hexagonal Zr3Al3C5 (0001) with a fcc Au (111) overlayer by r2SCAN+rVV10 => ideal work of separation (W_sep) 2.96 J/m², d_min (film–substrate) 2.46 angstrom, contact potential V_c 2.49 eV
orthorhombic Li2PdO2 (001)/monoclinic Ba2ZnO3 (001) heterointerface by r2SCAN+rVV10 with HSE06 band edges => E_v(Li2PdO2) - E_v(Ba2ZnO3) 0.487 eV, E_c(Li2PdO2) - E_c(Ba2ZnO3) -0.735 eV
monolayer SnSe2 on NbSe2 by r2SCAN+rVV10 with HSE06 band edges (remark: this method failed a lab check: a barrier's change between two contacts, against spectra) => electron injection barrier 0.623 eV, hole injection barrier 0.812 eV
Sc3Ni2In4 (space group P-6, hexagonal) by r²SCAN => crystal density 6.84 g/cc, formation energy ΔE_cp relative to the most competing phases -28 meV per atom, atomization energy per atom 3.98 eV atom⁻¹, D(E_F) 0.26 per eV per atom
orthorhombic AgCuS (010)/cubic GaAs (100) heterointerface by r2SCAN+rVV10 with HSE06 band edges => E_v(AgCuS) - E_v(GaAs) -0.394 eV, E_c(AgCuS) - E_c(GaAs) -0.572 eV
cubic NaBr (100) with a hexagonal InN (11-20) overlayer by r2SCAN+rVV10 => ideal work of separation (W_sep) 0.989 J/m², d_min (film–substrate) 2.36 angstrom, interface dipole potential 0.935 eV
Sc on AlGaAs2(110) by r²SCAN => areal energy density of the interface -2.23 J/m²
CaMoN3 (space group C2/m) by HSE => theoretical minimum direct band gap 1.76 eV
monoclinic BiVO4 (010) with an orthorhombic CaMnO3 (010) overlayer by r2SCAN+rVV10 => ideal work of separation (W_sep) 1.84 J/m², d_min (film–substrate) 1.94 angstrom, interface dipole potential 0.228 eV
orthorhombic MgB7 (011)/cubic InAs (110) heterointerface by r2SCAN+rVV10 with HSE06 band edges => E_v(MgB7) - E_v(InAs) 0.0211 eV, E_c(MgB7) - E_c(InAs) 1.88 eV
rock-salt TbAs (100) with a tetragonal CuMnAs (001) overlayer by r2SCAN+rVV10 => ideal work of separation (W_sep) 1.92 J/m², d_min (film–substrate) 2.35 angstrom, contact potential V_c 0.925 eV
hexagonal MoTe2 (0001) with an orthorhombic GaO2H (100) overlayer by r2SCAN+rVV10 => ideal work of separation (W_sep) 0.323 J/m², d_min (film–substrate) 3.31 angstrom, interface dipole potential 0.0137 eV
Fm-3m CaO(100) on P-3m1 TiS2(0001) by r2SCAN+rVV10 with HSE06 band edges => E_v(CaO) - E_v(TiS2) -0.703 eV, E_c(CaO) - E_c(TiS2) 3.99 eV
cubic LaAlO3 (110) with a cubic TiN (100) overlayer by r2SCAN+rVV10 => d_min (film–substrate) 2.00 angstrom, interface dipole potential -0.156 eV
monoclinic Ta2Se3 (10-1)/rhombohedral BaSiF6 (10-10) contact by r2SCAN+rVV10 with HSE06 band edges (remark: this method failed a lab check: a barrier's change between two metals on one substrate) => electron injection barrier 4.04 eV, hole injection barrier 6.27 eV
monoclinic TaSe3 (001)/ferroelectric orthorhombic HfO2 (110) contact by r2SCAN+rVV10 with HSE06 band edges (remark: this method failed a lab check: a barrier's change between two metals on one substrate) => electron injection barrier 4.44 eV, hole injection barrier 1.60 eV